Sc4InSnC2 (P-6m2) by HSE06 (remark: without LO-TO splitting) -> highest optical phonon frequency at Γ 569 1/cm
3R-molybdenum(IV) selenide, -2% strain applied along the [0001] axis by GFN1-xTB (tight binding) (remark: doubtful: it relaxed to a cell whose proportions differ from the given one's by over 8%) -> effective mass of electrons 0.93 m₀; vs expt.: MoSe2 (P63/mmc): electron mass 0.8 m_e (monolayer)